Simulation summary

* gas-phase reaction SnF4(NHMe2) → SnF4 + HNMe2: CCSD(T)//PBE0-D3(BJ) (remark: not checked against measurements) bond dissociation enthalpy at 298 K 141.5 kJ mol⁻¹
* amorphous SiO2 with 4.1 OH per nm², band of the antisymmetric C-H stretch of CH3 bonded to C (6 modes per cell) at the reacting site after the step O-H* + Hf(NEtMe)4 → O-Hf(NEtMe)3* + HNEtMe, 1.5 nm² cell: rev-vdW-DF2 (remark: not checked against measurements; one small patch, and a learned potential made the glass; the product may have lower forms) infrared intensity per cell for polarization perpendicular to the surface 38 km/mol
* freestanding HfO2 membrane with (001) faces and 6 cation layers, derived from the polar oIII polymorph (Pca2_1), polar axis c, with 1 HCl taken up on each face per 26 Å² cell, faces named by its polarization as cut: r²SCAN+rVV10 (remark: not checked against measurements; the film left that phase as it relaxed, and what it became depends on the search) surface excess energy per unit area relative to the parent crystal and gaseous HCl at 0 K, averaged over both sides 0.533 J/m^2, total energy referenced to the bulk monoclinic (P21/c) crystal and isolated HCl molecules at T = 0 K 190.2 meV per cation
* Al(N,N'-dimethylacetamidinate)Cl2 fragment on Al/Ni-terminated NiAl(110), Me-amd: N,N'-dimethylacetamidinate: rev-vdW-DF2 shortest adsorbate-to-substrate Al–Ni bond distance 2.32 angstrom, shortest Al-Al bond length at the adsorbate/surface interface 3.06 angstrom, shortest adsorbate-to-substrate N–Al bond distance 1.99 angstrom, shortest adsorbate-to-substrate Cl–Al bond distance 2.74 angstrom, longest C-N bond length in the adsorbate 1.47 angstrom, carbon–carbon bond length in the adsorbate 1.50 angstrom
* amorphous InGaZnO4 of low density (5.53 g/cm³), O atom (bonded to 2 In, 1 Ga and 1 Zn; to 2 In and 1 Ga without the defect; 3.41 Å from the defect) at interstitial H (charge -1; as a hydroxyl; nearest metals Ga at 2.4 Å, In at 2.8 Å, In at 2.8 Å, Ga at 2.9 Å and Zn at 2.9 Å): HSE06 on r²SCAN geometries (remark: such values missed their lab check; a learned potential made the glass; it may ionize in a larger cell; metals trap two of the electrons, and in HSE06 such forms are almost never as stable as charge +1; includes a lasting rearrangement of the glass) C_Q(¹⁷O) 4.36 MHz
* amorphous Si3N4 with 4.3×10¹⁴ cm⁻² NH2 and 4.3×10¹⁴ cm⁻² NH, reaction Mo(CO)6 → Mo(CO)5* + CO at a full inhibitor layer of benzotriazole (bound by benzotriazole + NH2* → C6H4N3* + NH3; 3.4 per nm²), less one molecule per cell,, 1.16 nm² cell: optB88-vdW//r²SCAN+rVV10 (remark: not checked against measurements; its edge-sharing tetrahedra may be unusually reactive; one patch of a glass that a learned potential made; the slab has a lower form) energy of the transition state with respect to the separated reactants 0.61 eV, ΔE‡ (from the adsorbed state) 1.50 eV, transition-state destabilization by the inhibitor (positive if raised), inhibited minus uninhibited surface at their respective best sites 0.18 eV, adsorbed-product state energy with respect to the isolated reactants 0.32 eV, reaction energy from the separated reactants to the separated products 0.03 eV
* polar orthorhombic ZrO2 (space group 29) with cation-site Mg at 6.25% and compensating O vacancies on 3.12% of the O sublattice, stress-free, one quasi-random Zr30Mg2O62 cell: r²SCAN+rVV10 (remark: not checked against measurements) Hill-averaged bulk modulus 197 GPa, Hill shear modulus, GH 87 GPa
* gaseous Al(iBu)3, name: triisobutylaluminium (TIBA): PBE0-D3(BJ)//ωB97X-D3(BJ) vertical ionization potential 8.43 eV, first adiabatic ionization energy 7.71 eV
* the gas-phase reaction GaEt3 → GaHEt2 + C2H4: ωB97M-V//PBE0-D3(BJ) (remark: not checked against measurements) ΔH_rxn at 298 K 110.2 kJ mol⁻¹, Gibbs free energy of reaction at 298 K and 1 bar 63 kJ mol⁻¹, Gibbs free energy of reaction at 500 K and 1 bar 29 kJ mol⁻¹, Gibbs free energy of reaction at 700 K and 1 bar -5 kJ mol⁻¹
* diamond cubic Si (Fd-3m), Ga on Si's site next to interstitial C, charge 0, spin 1/2, about C2v symmetry, nucleus: Si with 4 Si at 2.34 to 2.36 Å, 5.25 Å from the atom with the most spin, mean of 4 alike: DD-PBE0 on HSE06 geometries atomic spin population (Voronoi partitioning) 0.013 electrons
* gas-phase dissociative electron attachment e⁻ + Se(NEtMe)(OH) → Se(OH)⁻ + NEtMe: PBE0-D3(BJ)//ωB97X-D3(BJ) (remark: not checked against measurements) 0 K thermochemical limit for the reaction 0.49 eV
* Ta/N co-substituted polar orthorhombic HfO2, Ta at 12.5% of the cation sublattice and N at 6.25% of the anion sublattice, stress-free, one quasi-random Hf28Ta4O60N4 cell, single domain, axis 1 the long one and 3 along the polarization as counted from fluorite: LDA (remark: not checked against measurements) piezoelectric constant e33 -1.25 C/m2, piezoelectric constant e31 -1.41 C/m2, piezoelectric constant e32 -1.36 C/m2, piezoelectric constant e15 -0.24 C/m2, piezoelectric constant e24 0.74 C/m2
* InP (F-43m), in uniaxial strain normal to (100), lateral lattice held: r2SCAN true tensile stress at 36% strain 19.4 GPa, true tensile stress at 39% strain 19.4 GPa, true tensile stress at 42% strain 19.2 GPa, true tensile stress at 45% strain 18.9 GPa
* the gas-phase dissociation SiF3(NMe2)⁺ → SiF3⁺ + NMe2: ωB97M-V//ωB97X-D3(BJ) (remark: not checked against measurements) reaction energy for dissociation at 0 K 4.64 eV
* stack of HfO2 on GaAs(110), interface 1, the upper (110) face of GaAs against HfO2: HSE06 (remark: one small model of the interface; this method missed its lab check) valence band edge of GaAs relative to that of amorphous HfO2 3.49 eV, electron barrier height from the GaAs CBM to the amorphous HfO2 CBM 0.81 eV
* w-CoO(0001) with a bridging OH density of 5.7 × 10¹⁴ cm⁻² (Co native oxide model), reaction MoCl5 → MoCl4* + Cl*, 1.40 nm² cell: rev-vdW-DF2//r²SCAN+rVV10 (remark: not checked against measurements; its electronic state is in doubt; other bonds change too; this method nearly closes the oxide's gap) reaction energy with the products still adsorbed and the surface annealed, referenced to the separated reactants -3.93 eV